Within r²SCAN shifted to the HSE06 gap, CaZrSiO₅ (C2/c) is found to have a zero-frequency electronic refractive index of 1.80, an electronic dielectric constant of 3.24, a refractive index n (λ = 589 nm) of 1.82, a zero-frequency electronic birefringence Δn(0) of 0.066, a birefringence Δn at 589 nm of 0.072 and an Abbe coefficient of 49.

KAmBr₃ (Cmcm) was studied in r²SCAN+rVV10 shifted to the HSE06 gap, where its na(589 nm) equals 2.36, its refractive index nb at 589 nm equals 1.93 and its index of refraction for c-polarized light (589 nm) equals 1.97.